{"compound": "cubic zinc-blende ZnO with 25% of the cations substituted by Mn", "system": "zero pressure, one Zn₃₆Mn₁₂O₄₈ SQS", "method": "HSE06 on r2SCAN+rVV10 geometries", "remark": "this method missed its lab check; an electronic state is unsure; a structure has almost no gap, so the k-mesh may be too coarse", "calculated bandgap energy (counting any defect levels) [eV]": 1.10}
{"compound": "migration of the O atom deeper into NbSi₂ at its Si-terminated (101̄2) surface", "system": "4.9 oxygen adatoms per square nanometer (5 per cell), all left on the surface but the most weakly bound, which moves from its best buried site no deeper than 2.15 Å to its best site 2.15 to 4.3 Å deep", "method": "r2SCAN+rVV10 on rescaled rev-vdW-DF2 geometries", "remark": "not checked against measurements; not the effective barrier, as the route passes a lower minimum that would trap the atom", "ETS − EIS without zero-point energy [eV]": 2.46}
{"compound": "Ir(111), with a quarter layer of O in fcc hollows (2×2)", "system": "surface O atom (bonded to Ir, and to Ta of the adsorbate; 0.7 Å above the adsorbate-free surface's top heavy atom) beside intact adsorbed TaF5, coverage 0.98 per nm²", "method": "PBEsol ΔSCF on r2SCAN+rVV10 geometries", "remark": "its lab check passed, but had no case like this; a bond of the surface opens", "O 1s BE (vs. EF, one-point calibration to experiment) [eV]": 529.43}
{"compound": "wurtzite GaN with Zn on 16.7% of the cation sites and Si on 16.7% of the cation sites", "system": "(0001) film at 0% biaxial strain, one quasi-random Ga32Zn8Si8N48 cell, lowest unconstrained path found for polarization reversal in 48 formula units", "method": "HSE06 on r2SCAN+rVV10 geometries", "remark": "not checked against measurements", "activation barrier for ferroelectric switching [meV per formula unit]": 107.0}
{"compound": "the reaction Ti(CH3)2Cp2(g) + SiH4(g) → TiSi(s) + 16/7 CpH(g) + 2 H2(g) + 4/7 CH4(g)", "method": "RPBE//rev-vdW-DF2", "remark": "this method missed its lab check, putting depositions too far uphill", "reaction energy without zero-point or thermal corrections [eV]": 0.04, "reaction Gibbs energy at 200 °C with all gaseous species at partial pressures of 1 bar [eV]": -1.89, "reaction Gibbs energy at 300 °C with all gaseous species at partial pressures of 1 bar [eV]": -2.25, "reaction Gibbs energy at 400 °C with all gaseous species at partial pressures of 1 bar [eV]": -2.62}
{"compound": "gallium zinc oxide (amorphous, 5 Ga per 1 Zn)", "system": "O atom (neighbours Ga at 1.82 Å (which has 3 O), Zn at 1.93 Å (5 O), Ga at 2.00 Å (5 O); 3.63 Å from the defect) at an O vacancy holding one H (charge 0; as H on metal; the missing O was bonded to 3 Ga; nearest metals Ga at 1.8 Å, Ga at 1.9 Å, Ga at 2.5 Å, Ga at 3.0 Å and Zn at 3.0 Å)", "method": "DFT-r2SCAN", "remark": "a learned potential made the glass; this form is never the stable one in HSE06", "s-orbital spin population in the atom's PAW sphere [electrons]": 0.004, "α minus β p-electron population in the atom's PAW sphere [electrons]": 0.054}
{"compound": "indium gallium oxide (amorphous, 2 In per 1 Ga)", "system": "O atom (bonded to 2 In and 1 Ga; 2.50 Å from the defect) at an O vacancy holding one H (charge -1; as H on metal; the missing O was bonded to 2 In and 1 Ga; nearest metals Ga at 1.9 Å, In at 2.1 Å, In at 2.3 Å, In at 3.2 Å and Ga at 3.3 Å)", "method": "LAK on r2SCAN geometries", "remark": "such values missed their lab check; a learned potential made the glass; metals trap two of the electrons, and in HSE06 such forms are almost never as stable as charge +1; the sign means little, as η is near 1", "C_Q (e²qQ/h) of ¹⁷O [MHz]": 3.05}
{"compound": "single layer of SnS-type SnGeSeTe with Ge and Se in the upper sublayer and Sn and Te in the lower sublayer", "system": "optimized from a polar starting geometry", "method": "DFT-r2SCAN", "remark": "not checked against measurements; another form is lower than the polar one", "valence-band maximum (VBM) vs. vacuum above the slab [eV]": -4.905, "EC − E_vac,top [eV]": -3.787}
{"compound": "monoclinic ZrO₂", "system": "complex formed by a chlorine atom occupying an oxygen lattice site and a magnesium atom occupying a zirconium lattice site (ClO–MgZr), charge -2, spin 1/2, on the O site with 3 Zr at a mean 2.09 Å, about C1 symmetry, nucleus: Zr with 7 O at 2.07 to 2.27 Å, 3.18 Å from the atom with the most spin", "method": "r2SCAN on HSE06 geometries", "Voronoi spin population of the atom [electrons]": 0.172}
{"compound": "a-In–Ga–Zn–O with cation ratio In:Ga:Zn = 1:1:2", "system": "O atom (bonded to 1 Ga and 3 Zn at 1.82 to 2.07 Å), non-defective cell, melt-quench realization 7", "method": "HSE06 on r2SCAN geometries", "remark": "such values missed their lab check; a learned potential made the glass", "C_Q (e²qQ/h) of ¹⁷O [MHz]": -2.69}
{"compound": "a-In–Ga–Zn–O with cation ratio In:Ga:Zn = 4:1:1", "system": "Zn atom (bonded to 5 O; 3.53 Å from the defect) at interstitial H (charge -1; as a hydroxyl; nearest metals Ga at 2.5 Å, Ga at 2.5 Å, In at 2.6 Å, In at 2.7 Å and In at 2.8 Å)", "method": "HSE06 on r2SCAN geometries", "remark": "such values missed their lab check; a learned potential made the glass; the structure isn't a minimum in HSE06; metals trap two of the electrons, and in HSE06 such forms are almost never as stable as charge +1", "⁶⁷Zn quadrupolar coupling constant C_Q [MHz]": 22.1}
{"compound": "the transition state of the gas-phase abstraction SiH(N(CH3)2)3 + H → SiH(N(CH2)(CH3))(N(CH3)2)2 + H2", "system": "doublet path", "method": "ωB97X-D3(BJ)", "C-H distance (breaking bond) [Å]": 1.27, "Mayer bond order (MBO) of the C–H bond being broken": 0.60, "forming H–H bond length [Å]": 1.06, "MBO(H–H) for the bond being formed": 0.36}
{"compound": "reaction of adsorbed Mo(NH₂)Br₄ with adsorbed H to produce adsorbed Mo(NH₂)Br₃ and HBr on the Mo/N-terminated (001) surface of β-Mo₂N", "method": "optB88-vdW//rev-vdW-DF2", "remark": "this method puts whole depositions too far uphill", "reaction energy E_rxn, non-interacting separate adsorbates [eV]": 1.26}
{"compound": "Si vacancy close to the Si(001)/SiO₂ interface in model no. 3", "system": "7.6 Å deep on the Si side of interface 1, 4 Si bonds at the site", "method": "DFT-HSE06", "remark": "one site in one model; this method missed its lab check", "isotropic part of the 29Si hyperfine tensor at the atom with the largest spin, charge state -1 [MHz]": -280.2}
{"compound": "GaAlSb2", "space_group": "P-4m2", "system": "P on Al's site, an ordered alloy", "method": "DFT-HSE06", "zero-phonon energy for hole capture at a centre of charge 0 [eV]": 0.70, "lattice relaxation energy for hole capture by the 0 charge state [eV]": 0.09, "luminescence band maximum for radiative capture of a hole by the defect with charge 0 [eV]": 0.61, "emission FWHM at 300 K for hole capture in charge state 0 [eV]": 0.16}
{"compound": "diamond cubic Si", "system": "complex formed by tin on a lattice site and an interstitial carbon atom (Sn(Si)–Cᵢ), N↑ − N↓ equivalent to 0 μB at q = 0 and 1 μB at q = -1", "method": "DFT-HSE06", "remark": "such values missed their lab check", "Franck–Condon energy EFC in final charge state 0, from the ground-state geometry of initial charge state -1 [eV]": 0.11, "SHR in charge state 0, from the geometry of charge state -1": 4.9, "effective phonon energy ħΩ in charge state 0, along the 0/-1 configuration coordinate [meV]": 22, "Franck–Condon energy EFC in final charge state -1, from the ground-state geometry of initial charge state 0 [eV]": 0.08, "SHR in charge state -1, from the geometry of charge state 0": 4.3, "effective phonon energy ħΩ in charge state -1, along the 0/-1 configuration coordinate [meV]": 20}
{"compound": "Cd substituting for Al at the 180° domain wall on (112̄0) in wurtzite AlN", "system": "IDB in the armchair configuration, defect charge q = -1, DW area of 107 Å² per defect", "method": "HSE06 on r2SCAN+rVV10 geometries", "remark": "not checked against measurements; uncorrected for its images' field, which can attract the wall", "defect–domain-wall binding energy (positive = attractive) [eV]": 0.030, "absolute energy difference between the two domains [eV]": 0.000}
{"compound": "amorphous In-Zn oxide (In:Zn = 5:1)", "system": "In atom (neighbours O at 2.08, 2.13, 2.17 and 2.20 Å; H at 1.86 Å; nearest metal In at 3.15 Å; 1.86 Å from the defect) at an O vacancy holding one H (charge +1; as H on metal; the missing O was bonded to 3 In; nearest metals In at 2.0 Å, In at 2.0 Å, In at 2.2 Å, Zn at 3.3 Å and In at 3.6 Å)", "method": "DFT-r2SCAN", "remark": "not checked against measurements; a learned potential made the glass; without the cell's charged background, about 0.2 eV higher per unit of positive charge; with the core hole its sign may differ", "initial-state In 1s core-level shift (CLS) from the mean In binding energy in the defect-free film [eV]": 0.65, "change in the atom's initial-state In 1s binding energy on introducing the defect [eV]": 0.56}
{"compound": "a-In–Ga–Zn–O with cation ratio In:Ga:Zn = 1:4:1", "system": "Ga atom (bonded to 5 O; 3.69 Å from the defect) at an O vacancy holding one H (charge -1; as H on metal; the missing O was bonded to 2 Ga; nearest metals Ga at 1.9 Å, Ga at 2.3 Å, Zn at 2.6 Å, Ga at 2.9 Å and Zn at 3.0 Å)", "method": "DFT-r2SCAN", "remark": "not checked against measurements; a learned potential made the glass; metals trap two of the electrons, and in HSE06 such forms are almost never as stable as charge +1; without the cell's charged background, about 0.2 eV higher per unit of positive charge; with the core hole its sign may differ", "initial-state Ga 1s core-level shift (CLS) from the mean Ga binding energy in the defect-free film [eV]": -0.04, "change in the atom's initial-state Ga 1s binding energy on introducing the defect [eV]": -0.01}
{"compound": "CH₃ adsorbed on an Al/Ni-terminated NiAl(110) slab already carrying 3.0 Me-amd per nm²", "system": "1.64 nm² cell, Me-amd: N,N'-dimethylacetamidinate", "method": "RPBE//rev-vdW-DF2", "remark": "the same calculation in rev-vdW-DF2 missed its lab check on clean surfaces; the clean surface's cell may differ in width", "ΔΔE_ads vs. clean surface (positive = weaker binding) [eV]": 0.53}
{"compound": "GaN(101̄0) with one NH₂ on each surface Ga atom and one H on each surface N atom", "system": "C atom (in CO; bonded to O, and to N and Ga of the surface) of reacted CO (turned into CH2NO (with NH2 from the slab, on Ga)), adsorption density 1.01 nm⁻²", "method": "PBEsol ΔSCF on r2SCAN+rVV10 geometries", "remark": "its lab check passed, but had no case like this; other products may be lower; less sure, as electrons probably drifted into a level that the hole pulls down", "C 1s BE (vs. E_vac of the adsorbate-free surface, one-point calibration to experiment) [eV]": 290.98}
{"compound": "the gas-phase abstraction Ir(EtCp)(CO)2 + Cl → Ir(cyclo[C(CH2CH2)CHCHCHCH])(CO)2 + HCl", "method": "r2SCAN-D4//ωB97X-D3(BJ)", "remark": "the same calculation in ωB97M-V missed its lab check on activation energies; the saddle lies below the separated products", "Δ‡H at 298 K (doublet PES, referenced to separated reactants) [kJ mol⁻¹]": -46.4}
{"compound": "rock-salt MgO with 1 B for Mg and 1 Li for Mg in 16 formula units", "system": "lowest arrangement found, stress-free, space group Cm", "method": "r2SCAN+rVV10", "remark": "not checked against measurements", "⟨Mg–X⟩ bond length [Å]": 2.083, "shortest bond distance involving magnesium [Å]": 1.956, "effective number of neighbours coordinating magnesium": 5.7, "maximum Mg displacement from the ideal position [Å]": 0.18, "⟨B–X⟩ bond length [Å]": 1.408, "shortest bond distance involving boron [Å]": 1.397}
{"compound": "a shorted capacitor of polar (Pca21) Hf0.5Zr0.5O2 (001) between O-ended IrO2(100) electrodes", "system": "8 cation planes thick, ordered alloy, rutile IrO2 strained to fit the film, abrupt single-domain model, polarization counted from cubic fluorite, with 1/2 N added for each outermost cation at its top interface", "method": "spin-polarized r2SCAN+rVV10 on geometries relaxed without spin", "remark": "not checked against measurements; an electrode reconstructed", "excess energy of the P↑ state over the P↓ state [J m⁻²]": -0.20}